Computed values

compound  space group  theory  result
Co₂FeF₆  P4₂/mnm, tetragonal  r²SCAN+U shifted to the HSE06 gap  ordinary-ray index of refraction at a wavelength of 589 nm 1.55; refractive index n_c at 589 nm 1.57
Sr₂Au₆Ga₃  R-3c, rhombohedral  r2SCAN  cell volume per atom 20.7 Å3/atom